Computed values

At the PET-OMAD-S (machine-learned potential) level, SrAg2GeS2Se2 [P1] (P1 order with 56% unlike pairs) shows a Hill-averaged shear modulus GH of 15.80 GPa, a Hill Young's modulus EH of 42.25 GPa, a highest Γ-point phonon frequency of the simulation cell of 368.3 1/cm, a total energy with respect to the C2-ordered phase of 1.666 meV atom⁻¹, a Poisson's ratio (Hill) of 0.337 and a polycrystalline longitudinal sound velocity of 3.465 km/s.

According to MS-B86bl, Ca2Ni3 [P-3m1] (on the lattice of Sr2Ni3) has a mean density of states in a window of roughly ±0.2 eV centred on EF of 0.902 states/eV per atom.

At the GGA-PBEsol level, LiCd2GaSe3S [P1] shows a formation energy of -0.73 eV/atom.

At the PET-OMat-S (machine-learned potential) level, Rh6AgAuZn4 [I4/mmm] shows a bulk modulus of 161 GPa.